First-principles data

## TiTa2Nb2Ru5 (P4/mmm), +1.5% biaxial strain in the (001) plane
PET-MAD-S 1.6 (machine-learned potential) results
strain-induced change in total energy: 3.218 meV/atom
mean in-plane normal stress in the tension-positive convention: 2.259 GPa

## FeBr₂, 2D sheet
LDA results
electronic density of states near the Fermi level (within about 0.2 eV): 0.863 states/eV per atom
spin polarization near EF: -99.99 %
maximum atom-resolved spin moment: 3.477 μB